Relaxed structures from a DFT study of V on Si's site at the 90° Shockley partial in Si (Fd-3m)

They can include metastable forms and reference structures, such as a clean host or a free molecule. Learned potentials proposed many of the starting structures, and made any amorphous part.

The defect in the dipole's cell (Si575V, charge -1, net moment 2 μB), relaxed in r2SCAN:
576
Lattice="18.8433 -18.9121 -0.0004 21.0148 18.9121 -0.0003 0 0 15.3992" pbc="T T T"
Si 16.446 -13 0.039
Si 23.082 -12.995 0.044
Si 18.662 -12.21 0.036
Si 25.254 -12.162 0.039
Si 11.928 -9.858 0.027
Si 7.475 -6.657 0.048
Si 9.706 -5.788 0.044
Si 30.722 3.359 0.041
Si 30.713 5.779 0.037
Si 32.943 6.652 0.039
Si 26.256 9.056 0.001
Si 28.496 9.856 0.029
Si 15.142 12.208 0.001
Si 21.749 12.212 0.034
Si 17.325 13.015 0.028
Si 23.965 12.998 0.045
Si 21.005 -16.154 0.096
Si 16.534 -15.361 0.077
Si 9.697 -3.371 0.066
Si 31.769 -2.856 0.094
Si 5.064 -2.749 0.105
Si 37.881 -0.395 0.146
Si 35.334 2.742 0.078
Si 8.65 2.897 0.128
Si 4.338 3.565 0.1
Si 17.214 15.367 0.065
Si 23.866 15.358 0.086
Si 19.396 16.164 0.08
Si 2.478 0.4 0.187
Si 35.587 0.376 0.158
Si 4.737 -0.393 0.258
Si 31.292 -0.573 0.44
Si 9.096 0.619 0.53
Si 11.366 0.63 1.423
Si 29.061 -0.62 1.476
Si 15.751 -0.395 1.695
Si 26.431 -3.594 1.825
Si 13.151 -3.473 1.824
Si 19.898 -3.543 1.837
Si 28.642 -2.903 1.807
Si 15.452 -2.74 1.821
Si 22.132 -2.739 1.834
Si 22.393 -0.388 1.788
Si 18.016 0.396 1.762
Si 24.639 0.408 1.755
Si 18.29 2.746 1.819
Si 24.968 2.752 1.84
Si 11.78 2.912 1.784
Si 20.528 3.549 1.834
Si 13.994 3.599 1.804
Si 14.055 5.938 1.844
Si 15.292 -9.842 1.926
Si 21.944 -9.848 1.919
Si 28.522 -9.799 1.87
Si 17.523 -9.058 1.917
Si 24.14 -9.042 1.911
Si 30.738 -6.789 1.87
Si 17.558 -6.694 1.877
Si 24.162 -6.699 1.875
Si 13.085 -5.855 1.877
Si 19.79 -5.903 1.873
Si 26.367 -5.931 1.855
Si 27.266 3.494 1.852
Si 20.633 5.909 1.869
Si 27.336 5.87 1.893
Si 16.257 6.717 1.862
Si 22.867 6.698 1.881
Si 9.688 6.798 1.863
Si 16.272 9.066 1.895
Si 22.898 9.062 1.917
Si 11.906 9.808 1.871
Si 25.13 9.846 1.93
Si 18.473 9.861 1.912
Si 18.428 12.216 1.947
Si 17.682 -16.148 2.007
Si 19.882 -15.355 2.01
Si 13.087 -13.024 1.97
Si 19.781 -12.999 1.966
Si 15.314 -12.214 1.96
Si 21.979 -12.203 1.962
Si 10.815 -9.028 1.953
Si 10.828 -6.622 1.957
Si 32.911 -5.965 1.953
Si 6.318 -5.887 1.978
Si 32.844 -3.632 2.01
Si 6.245 -3.515 2.015
Si 34.978 -2.755 2.015
Si 8.466 -2.649 2.026
Si 31.951 2.653 2.006
Si 5.441 2.768 2.034
Si 34.172 3.516 1.998
Si 7.569 3.66 2.04
Si 7.51 5.991 1.969
Si 29.598 6.625 1.953
Si 29.61 9.031 1.955
Si 25.105 12.217 1.964
Si 20.629 13.007 1.961
Si 20.519 15.364 2
Si 22.72 16.152 2.014
Si 1.384 -0.401 2.091
Si 38.974 0.4 2.07
Si 34.594 -0.409 2.159
Si 5.813 0.422 2.201
Si 32.309 0.312 2.33
Si 8.091 -0.311 2.388
Si 12.38 -0.303 3.42
Si 28.058 0.307 3.473
Si 25.761 -0.398 3.629
Si 14.675 0.407 3.595
Si 25.428 -2.742 3.741
Si 12.027 -2.645 3.74
Si 19.083 -0.398 3.703
Si 21.336 0.409 3.719
Si 15.001 2.752 3.722
Si 17.223 3.544 3.746
Si 10.776 3.758 3.736
Si 18.638 -9.843 3.846
Si 25.227 -9.826 3.84
Si 14.169 -9.049 3.846
Si 20.853 -9.05 3.839
Si 27.423 -9.05 3.797
Si 14.198 -6.668 3.808
Si 20.885 -6.691 3.802
Si 27.427 -6.73 3.782
Si 29.645 -6.049 3.783
Si 16.452 -5.902 3.797
Si 23.1 -5.888 3.795
Si 29.65 -3.743 3.753
Si 16.553 -3.539 3.754
Si 23.205 -3.531 3.76
Si 18.813 -2.75 3.758
Si 28.402 2.654 3.757
Si 21.611 2.761 3.761
Si 23.873 3.549 3.771
Si 17.323 5.903 3.782
Si 23.972 5.912 3.806
Si 10.782 6.063 3.776
Si 13.001 6.741 3.775
Si 19.54 6.701 3.797
Si 26.226 6.68 3.822
Si 13.003 9.061 3.797
Si 19.568 9.06 3.831
Si 15.196 9.845 3.832
Si 21.784 9.851 3.845
Si 21.006 -16.153 3.941
Si 16.552 -15.352 3.928
Si 16.454 -12.991 3.89
Si 23.083 -12.993 3.892
Si 18.669 -12.204 3.886
Si 25.256 -12.159 3.887
Si 11.93 -9.85 3.878
Si 7.474 -6.654 3.898
Si 9.706 -5.787 3.894
Si 9.697 -3.371 3.915
Si 35.354 2.757 3.936
Si 30.733 3.378 3.904
Si 4.339 3.567 3.946
Si 30.719 5.794 3.89
Si 32.95 6.663 3.892
Si 26.255 9.06 3.855
Si 28.495 9.859 3.879
Si 15.162 12.181 3.875
Si 21.749 12.212 3.879
Si 17.337 13.006 3.884
Si 23.966 12.998 3.892
Si 17.234 15.359 3.932
Si 23.866 15.358 3.931
Si 19.413 16.163 3.939
Si 31.778 -2.879 3.963
Si 5.064 -2.749 3.95
Si 37.932 -0.392 4.019
Si 2.482 0.402 4.014
Si 8.649 2.896 3.978
Si 4.739 -0.392 4.094
Si 35.667 0.399 4.065
Si 31.34 -0.601 4.364
Si 9.093 0.618 4.381
Si 29.091 -0.615 5.326
Si 11.363 0.629 5.274
Si 15.749 -0.394 5.549
Si 22.437 -0.387 5.63
Si 18.011 0.398 5.62
Si 24.71 0.399 5.589
Si 11.778 2.91 5.635
Si 28.522 -9.797 5.719
Si 30.738 -6.782 5.719
Si 17.562 -6.69 5.727
Si 24.169 -6.692 5.724
Si 13.086 -5.852 5.728
Si 19.795 -5.899 5.722
Si 26.375 -5.923 5.704
Si 26.442 -3.585 5.671
Si 13.15 -3.472 5.674
Si 19.905 -3.539 5.685
Si 28.658 -2.897 5.66
Si 15.452 -2.739 5.673
Si 22.142 -2.735 5.681
Si 18.288 2.749 5.671
Si 24.985 2.748 5.687
Si 27.287 3.478 5.695
Si 13.993 3.598 5.655
Si 20.525 3.551 5.689
Si 14.054 5.937 5.696
Si 20.631 5.911 5.721
Si 27.345 5.861 5.739
Si 16.259 6.708 5.714
Si 22.865 6.7 5.735
Si 9.687 6.799 5.712
Si 11.905 9.813 5.72
Si 13.094 -13.015 5.822
Si 19.79 -12.992 5.816
Si 15.321 -12.208 5.811
Si 21.986 -12.197 5.811
Si 15.296 -9.837 5.776
Si 21.95 -9.843 5.769
Si 17.528 -9.053 5.766
Si 10.816 -9.023 5.804
Si 24.145 -9.037 5.761
Si 10.828 -6.619 5.807
Si 32.916 -5.97 5.811
Si 6.316 -5.884 5.827
Si 7.508 5.991 5.819
Si 29.602 6.634 5.804
Si 29.611 9.037 5.804
Si 16.279 9.053 5.752
Si 22.896 9.064 5.768
Si 25.128 9.849 5.782
Si 18.477 9.854 5.762
Si 18.44 12.207 5.8
Si 25.103 12.22 5.815
Si 20.638 13.001 5.811
Si 17.701 -16.14 5.858
Si 19.896 -15.347 5.86
Si 32.854 -3.636 5.882
Si 6.242 -3.512 5.865
Si 34.988 -2.756 5.872
Si 8.464 -2.648 5.876
Si 1.43 -0.399 5.935
Si 39.05 0.415 5.913
Si 31.966 2.66 5.863
Si 5.437 2.768 5.883
Si 34.187 3.525 5.853
Si 7.566 3.659 5.889
Si 20.534 15.357 5.853
Si 22.732 16.15 5.864
Si 34.621 -0.407 6.03
Si 5.8 0.42 6.05
Si 8.083 -0.311 6.237
Si 32.332 0.323 6.239
Si 12.376 -0.303 7.271
Si 28.12 0.315 7.352
Si 14.669 0.407 7.446
Si 19.101 -0.397 7.549
Si 25.808 -0.399 7.49
Si 27.426 -9.046 7.647
Si 27.433 -6.726 7.632
Si 29.652 -6.041 7.636
Si 16.456 -5.899 7.647
Si 23.104 -5.884 7.644
Si 29.665 -3.733 7.609
Si 16.557 -3.536 7.604
Si 23.212 -3.527 7.607
Si 18.821 -2.748 7.607
Si 25.437 -2.74 7.59
Si 12.025 -2.645 7.591
Si 21.366 0.405 7.563
Si 28.428 2.665 7.613
Si 14.999 2.751 7.572
Si 21.619 2.759 7.609
Si 17.221 3.544 7.599
Si 23.883 3.541 7.618
Si 10.774 3.759 7.585
Si 17.323 5.901 7.637
Si 10.78 6.064 7.626
Si 12.998 6.746 7.625
Si 19.539 6.702 7.65
Si 13 9.067 7.649
Si 16.464 -12.983 7.74
Si 23.084 -12.992 7.744
Si 18.677 -12.198 7.735
Si 25.257 -12.158 7.738
Si 11.934 -9.845 7.728
Si 18.643 -9.838 7.696
Si 25.229 -9.823 7.691
Si 14.173 -9.044 7.697
Si 20.857 -9.046 7.689
Si 7.473 -6.652 7.747
Si 14.201 -6.664 7.657
Si 20.889 -6.687 7.651
Si 9.705 -5.786 7.744
Si 30.727 5.807 7.738
Si 23.976 5.906 7.654
Si 26.23 6.672 7.668
Si 32.958 6.67 7.744
Si 19.569 9.061 7.686
Si 26.256 9.056 7.702
Si 15.198 9.842 7.682
Si 21.785 9.852 7.698
Si 28.494 9.862 7.728
Si 15.165 12.175 7.731
Si 21.75 12.213 7.735
Si 17.343 12.997 7.73
Si 23.966 13 7.745
Si 21.006 -16.152 7.795
Si 16.566 -15.342 7.778
Si 9.694 -3.37 7.766
Si 31.799 -2.88 7.84
Si 5.065 -2.748 7.804
Si 38.004 -0.39 7.839
Si 35.376 2.765 7.785
Si 8.647 2.897 7.827
Si 30.754 3.398 7.756
Si 4.34 3.567 7.798
Si 17.246 15.346 7.782
Si 23.868 15.36 7.786
Si 19.422 16.158 7.784
Si 2.479 0.402 7.882
Si 35.78 0.419 7.868
Si 4.737 -0.392 7.955
Si 9.089 0.618 8.23
Si 31.43 -0.596 8.307
Si 11.359 0.629 9.124
Si 29.128 -0.651 9.22
Si 15.749 -0.394 9.394
Si 24.741 0.391 9.449
Si 26.438 -3.595 9.517
Si 13.151 -3.472 9.524
Si 19.912 -3.537 9.535
Si 28.652 -2.924 9.526
Si 15.452 -2.74 9.521
Si 22.151 -2.734 9.532
Si 22.456 -0.388 9.484
Si 18.013 0.397 9.46
Si 18.29 2.747 9.519
Si 24.993 2.743 9.538
Si 11.776 2.911 9.485
Si 27.292 3.475 9.544
Si 13.991 3.598 9.504
Si 20.527 3.55 9.534
Si 14.053 5.937 9.545
Si 15.302 -9.83 9.626
Si 21.947 -9.846 9.619
Si 28.522 -9.794 9.571
Si 17.532 -9.049 9.616
Si 24.143 -9.04 9.611
Si 30.736 -6.771 9.579
Si 17.566 -6.687 9.577
Si 24.166 -6.697 9.573
Si 13.086 -5.853 9.578
Si 19.799 -5.896 9.572
Si 26.371 -5.931 9.553
Si 20.632 5.91 9.57
Si 27.346 5.859 9.589
Si 29.6 6.639 9.649
Si 16.258 6.711 9.567
Si 22.867 6.699 9.581
Si 9.687 6.801 9.562
Si 16.277 9.056 9.606
Si 22.898 9.063 9.618
Si 11.902 9.823 9.572
Si 25.13 9.848 9.63
Si 18.475 9.857 9.615
Si 17.693 -16.144 9.715
Si 19.89 -15.351 9.713
Si 13.109 -13.005 9.671
Si 19.786 -12.995 9.668
Si 15.33 -12.198 9.66
Si 21.983 -12.2 9.663
Si 10.816 -9.023 9.654
Si 10.828 -6.619 9.657
Si 32.918 -5.967 9.66
Si 6.317 -5.885 9.679
Si 6.243 -3.513 9.717
Si 34.982 -2.778 9.706
Si 8.464 -2.648 9.727
Si 32.007 2.656 9.684
Si 5.438 2.768 9.735
Si 34.205 3.541 9.701
Si 7.567 3.661 9.74
Si 7.509 5.992 9.669
Si 29.61 9.04 9.652
Si 18.436 12.211 9.657
Si 25.104 12.219 9.665
Si 20.634 13.005 9.665
Si 20.53 15.361 9.709
Si 22.728 16.153 9.718
Si 32.833 -3.643 9.77
Si 1.409 -0.398 9.803
Si 34.787 -0.413 9.801
Si 39.016 0.407 9.794
Si 5.804 0.421 9.905
Si 8.085 -0.311 10.09
Si 32.615 0.365 10.057
Si 12.377 -0.303 11.119
Si 28.133 0.298 11.253
Si 14.672 0.407 11.293
Si 12.026 -2.645 11.44
Si 19.091 -0.398 11.391
Si 25.823 -0.433 11.36
Si 21.349 0.407 11.397
Si 15 2.751 11.42
Si 17.223 3.543 11.447
Si 10.774 3.759 11.436
Si 18.639 -9.844 11.547
Si 25.226 -9.826 11.541
Si 20.853 -9.05 11.54
Si 14.171 -9.047 11.546
Si 27.421 -9.045 11.497
Si 14.2 -6.667 11.507
Si 20.888 -6.691 11.501
Si 27.428 -6.725 11.484
Si 29.636 -6.019 11.49
Si 16.455 -5.901 11.496
Si 23.103 -5.89 11.496
Si 29.695 -3.707 11.476
Si 16.556 -3.538 11.452
Si 23.213 -3.533 11.461
Si 25.447 -2.768 11.452
Si 18.818 -2.749 11.453
V 30.762 -0.311 11.506
Si 28.431 2.662 11.463
Si 21.616 2.759 11.455
Si 23.88 3.545 11.462
Si 17.324 5.901 11.486
Si 23.975 5.909 11.501
Si 10.78 6.064 11.475
Si 12.999 6.744 11.474
Si 19.54 6.701 11.498
Si 26.229 6.676 11.515
Si 13 9.064 11.495
Si 19.569 9.06 11.536
Si 15.194 9.848 11.537
Si 21.785 9.852 11.547
Si 21.005 -16.153 11.647
Si 16.549 -15.355 11.632
Si 16.455 -12.994 11.593
Si 23.083 -12.994 11.594
Si 18.669 -12.204 11.588
Si 25.255 -12.159 11.588
Si 11.932 -9.849 11.577
Si 7.474 -6.654 11.599
Si 9.706 -5.787 11.595
Si 9.696 -3.37 11.616
Si 31.738 -2.633 11.588
Si 35.355 2.743 11.641
Si 30.759 3.39 11.583
Si 4.338 3.566 11.649
Si 30.722 5.802 11.575
Si 32.954 6.665 11.589
Si 26.256 9.057 11.551
Si 28.495 9.859 11.58
Si 15.156 12.183 11.584
Si 21.75 12.212 11.585
Si 17.333 13.009 11.585
Si 23.966 12.999 11.595
Si 17.231 15.361 11.635
Si 23.867 15.359 11.637
Si 19.411 16.162 11.64
Si 5.064 -2.748 11.655
Si 37.949 -0.392 11.735
Si 2.478 0.401 11.737
Si 8.648 2.897 11.678
Si 4.736 -0.392 11.806
Si 35.688 0.384 11.788
Si 9.091 0.618 12.081
Si 11.362 0.629 12.974
Si 15.75 -0.395 13.243
Si 29.063 -0.597 13.282
Si 22.425 -0.39 13.314
Si 18.013 0.397 13.309
Si 24.692 0.396 13.274
Si 11.778 2.911 13.334
Si 28.52 -9.796 13.418
Si 30.731 -6.781 13.41
Si 17.558 -6.696 13.426
Si 24.161 -6.702 13.427
Si 13.086 -5.854 13.427
Si 19.792 -5.903 13.421
Si 26.365 -5.937 13.409
Si 26.442 -3.605 13.391
Si 13.151 -3.473 13.373
Si 19.903 -3.543 13.383
Si 28.646 -2.898 13.387
Si 15.452 -2.74 13.37
Si 22.141 -2.739 13.379
Si 18.289 2.747 13.368
Si 24.984 2.745 13.38
Si 20.527 3.55 13.383
Si 27.284 3.481 13.391
Si 13.993 3.598 13.354
Si 14.054 5.937 13.394
Si 20.632 5.91 13.419
Si 27.343 5.861 13.434
Si 16.259 6.71 13.416
Si 22.866 6.7 13.43
Si 9.686 6.8 13.412
Si 11.902 9.815 13.417
Si 13.076 -13.046 13.519
Si 19.784 -12.998 13.518
Si 15.304 -12.224 13.509
Si 21.981 -12.203 13.513
Si 15.289 -9.849 13.475
Si 21.944 -9.849 13.47
Si 17.521 -9.061 13.466
Si 10.815 -9.027 13.504
Si 24.139 -9.044 13.462
Si 10.828 -6.621 13.507
Si 6.317 -5.886 13.529
Si 32.884 -5.909 13.482
Si 32.787 -3.559 13.488
Si 34.946 -2.741 13.549
Si 31.918 2.593 13.538
Si 34.142 3.485 13.545
Si 7.508 5.991 13.519
Si 29.603 6.624 13.5
Si 29.611 9.03 13.503
Si 16.276 9.055 13.454
Si 22.898 9.064 13.467
Si 25.13 9.848 13.48
Si 18.474 9.859 13.464
Si 18.433 12.213 13.503
Si 25.104 12.219 13.515
Si 20.633 13.004 13.515
Si 17.69 -16.146 13.565
Si 19.887 -15.353 13.564
Si 6.243 -3.513 13.567
Si 8.465 -2.648 13.577
Si 32.028 0.192 13.624
Si 5.438 2.768 13.585
Si 7.567 3.66 13.59
Si 20.526 15.359 13.557
Si 22.725 16.151 13.569
Si 1.408 -0.401 13.657
Si 34.443 -0.415 13.651
Si 39.015 0.407 13.65
Si 5.804 0.42 13.756
Si 8.086 -0.311 13.94
Si 12.38 -0.304 14.969
Si 27.924 0.333 15.106
Si 14.675 0.407 15.143
Si 19.09 -0.399 15.24
Si 25.681 -0.404 15.218
Si 21.347 0.406 15.248
Si 27.422 -9.054 15.348
Si 27.426 -6.736 15.335
Si 29.645 -6.062 15.335
Si 16.452 -5.903 15.346
Si 23.093 -5.895 15.345
Si 29.654 -3.761 15.315
Si 16.554 -3.54 15.302
Si 23.194 -3.539 15.312
Si 18.816 -2.751 15.304
Si 25.412 -2.755 15.297
Si 12.027 -2.645 15.29
Si 28.379 2.663 15.325
Si 15.001 2.751 15.27
Si 21.615 2.758 15.304
Si 17.224 3.542 15.297
Si 23.878 3.544 15.31
Si 10.776 3.76 15.285
Si 17.324 5.9 15.336
Si 23.975 5.908 15.35
Si 10.781 6.065 15.324
Si 13 6.745 15.323
Si 19.54 6.701 15.348
Si 13 9.066 15.342
Si 18.633 -9.849 15.396
Si 25.225 -9.829 15.391
Si 14.166 -9.053 15.395
Si 20.848 -9.055 15.389
Si 14.198 -6.67 15.356
Si 20.88 -6.696 15.352
Si 26.229 6.675 15.364
Si 19.568 9.061 15.384
Si 15.188 9.865 15.372
Si 21.784 9.852 15.396
